{"compound": "cyclo[C(CHCH₂)CHCHCHCH]_ad + O_ad → cyclo[C(CHCH)CHCHCHCH]_ad + OH_ad on the (0001) surface of Co", "method": "r2SCAN+rVV10//rev-vdW-DF2", "remark": "not checked against measurements", "reaction energy (each species adsorbed separately) [eV]": 0.02}
{"compound": "In₂O₃ in the amorphous phase", "system": "O atom (bonded to 4 In at 2.16 to 2.30 Å), defect-free, melt-quenched sample 1", "method": "LAK on r2SCAN geometries", "remark": "such values missed their lab check; a learned potential made the glass; the sign means little, as η is near 1", "quadrupole coupling C_Q of ¹⁷O [MHz]": 1.38}
{"compound": "alpha-quartz SiO2", "space_group": "P3221", "system": "N on O's site next to interstitial F, charge -1, C1 symmetry, local vibrational mode: the only one, an asymmetric Si-N-Si stretch, in a phonon gap", "method": "HSE06 at r2SCAN's lattice", "remark": "its lab check passed, but had no case like this", "harmonic wavenumber [cm-1]": 1034}
{"compound": "gaseous Ta(NMe2)5⁺", "system": "doublet, cation of: pentakis(dimethylamido)tantalum (PDMAT)", "method": "ωB97X-D3(BJ)", "Hirshfeld charge on the Ta atom [e]": 0.74, "least positive Hirshfeld charge on one dimethylamido ligand [e]": -0.02, "most positive Hirshfeld charge on one dimethylamido ligand [e]": 0.26, "Hirshfeld spin population on the Ta atom": -0.03, "lowest Hirshfeld spin population on one dimethylamido ligand": 0.00, "highest Hirshfeld spin population on one dimethylamido ligand": 0.88}
{"compound": "gaseous Ti(SiCl3)Cl3", "system": "name: trichloro(trichlorosilyl)titanium", "method": "binary-encounter-Bethe (BEB) theory on Hartree-Fock orbitals with an ωB97M-V threshold", "remark": "not checked against measurements; Hartree-Fock's electronic state may differ from DFT's", "electron-impact ionization rate coefficient (Maxwellian electrons, kT = 2 eV) [m³/s]": 2.9e-16, "electron-impact ionization rate coefficient (Maxwellian electrons, kT = 3 eV) [m³/s]": 3.1e-15, "electron-impact ionization rate coefficient (Maxwellian electrons, kT = 5 eV) [m³/s]": 2.5e-14, "electron-impact ionization rate coefficient (Maxwellian electrons, kT = 10 eV) [m³/s]": 1.5e-13}
{"compound": "InAs", "space_group": "F4̄3m, no. 216", "system": "H interstitial at the (111) ISF, +1 charge state, referenced to its preferred bulk site on the energetically favored side of the polar fault", "method": "r2SCAN (VASP)", "remark": "not checked against measurements; uncertain by about 0.005 eV from the potential step across the fault", "site energy (0.1 Å from the fault's middle towards the anion face, beside 1 As) [eV]": 0.011, "site energy (1.6 Å from the fault's middle towards the anion face, beside 1 As) [eV]": 0.005, "site energy (2.0 Å from the fault's middle towards the cation face, beside 1 As) [eV]": -0.038, "site energy (2.4 Å from the fault's middle towards the cation face, beside 1 As) [eV]": 0.242, "site energy (3.5 Å from the fault's middle towards the cation face, beside 1 As) [eV]": 0.009, "site energy (5.1 Å from the fault's middle towards the anion face, beside 1 As) [eV]": 0.039}
{"compound": "O_i defect in amorphous In-Zn oxide, cation ratio In:Zn = 1:3", "system": "at a site where it rests at charge 0 as a peroxide ion, with O bonded to Zn at 1.99 Å, In at 2.20 Å, In at 2.52 Å, and O bonded to Zn at 1.95 Å, In at 2.14 Å", "method": "DFT-r2SCAN", "remark": "a learned potential made the glass; not checked against measurements, and a related check on crystals missed; a single hole may be bound too weakly; one site in one model", "transition level below conduction band (0/-1) [eV]": 0.20, "transition level below conduction band (-1/-2) [eV]": 0.38, "transition level above valence band (0/-1) [eV]": 0.82, "transition level above valence band (-1/-2) [eV]": 0.63}
{"compound": "rutile TiO₂ supercell (16 formula units) containing 1 oxygen vacancy and 2 Dy substituting for Ti", "system": "stress-free P1 phase, most stable arrangement tested, ideal rutile frame with a ≤ b, single-domain state at fixed strain and 0 K", "method": "DFT (LDA)", "remark": "the same calculation in r2SCAN+rVV10 missed its lab check; the rutile cell is partly reconstructed; the rutile cell can't hold a distortion that may lower it; seems to include a switch that may be irreversible; the cell is polar, so this may be a frozen ferroelectric's response; undoped rutile TiO2 comes out much too soft", "permittivity between fields of ±1 MV/cm (along c)": 189, "polarization induced by 1 MV/cm (along c, in the stiffer sense) [μC/cm²]": 10.57, "energy density stored at 1 MV/cm (along c, in the stiffer sense) [J/cm³]": 4.82, "polarization induced by 1 MV/cm (along c, in the softer sense) [μC/cm²]": 22.68, "energy density stored at 1 MV/cm (along c, in the softer sense) [J/cm³]": 9.49}